DFT results

| formula | case | theory | remark | magnetic moment of Re at the saddle point of the lowest-barrier hop [μ_B] | distance between Re and the closest neighboring atom at the saddle point of the lowest-barrier jump [angstrom] |
|---|---|---|---|---|---|
| added Re atom in a-Ti37Al27C36 | starting positions at the largest voids, after relaxation, mean over sites | r²SCAN | a learned potential made the glass | 0.0 | 2.33 |